Computed values

When a wurtzite AlN(0001) film sandwiched between two Cr(111) electrodes under short-circuit boundary conditions (8 cation planes thick, bcc Cr strained to fit the film, abrupt single-domain model, planes counted from the interface that the polarization points away from) is calculated with r2SCAN+rVV10 (remark: not checked against measurements; an electrode reconstructed), the N(EF) in cation plane 7 is 0.0034 per eV per cation and the N(EF) in cation plane 8 is 0.017 per eV per cation.
We ran r2SCAN+rVV10 on a shorted metal/Al0.67Sc0.33N/metal structure ((0001)-oriented wurtzite film, Ru(0001) electrodes) (8 cation planes thick, ordered alloy with zigzag chains of the rarer cation, hcp Ru strained to fit the film, abrupt single-domain model, with 1 N added for each outermost cation at its top interface, polarized toward the top interface, planes counted from the interface that the polarization points away from) (remark: not checked against measurements) and found that its N(EF) in cation plane 7 is 0.0017 per eV per cation and its N(EF) in cation plane 8 is 0.011 per eV per cation.